GaRu4Ge3 in Im-3m, no. 229 was studied in r²SCAN, where its density equals 10.61 g/cm³, its cohesive energy equals 5.23 eV/atom and its states at Fermi level equals 0.235 per eV per atom.
Within r²SCAN, Mn2Co2NiGeSb in Pmn21 is found to have a shear modulus of 77 GPa and a Young's modulus of 197 GPa.